Computed values

| Compound | Space group | Functional | Remark | Energy per atom referenced to the P4/nmm atomic arrangement [meV per atom] |
|---|---|---|---|---|
| Nb2CN | P4/mmm | DFT (LDA) | doubtful: it includes the strain energy of another functional's geometry | -1.985 |